DFT results

Ge5 Si2 Sn1 [R3m]
functional: r²SCAN
calculated band gap E_g: 0.0 eV

GeSnSSe [R3m]
functional: HSEsol
calculated band gap E_g: 0.3 eV

Cd6 Se5 Te1 [Cm], biaxial ε_∥ = +0.75%, (010) plane
functional: GGA-PBE
calculated band gap E_g: 0.3 eV

Co12 Mo2 Nb1 Ta1 [P6̄m2]
functional: GGA-PBE
calculated band gap E_g: 0.0 eV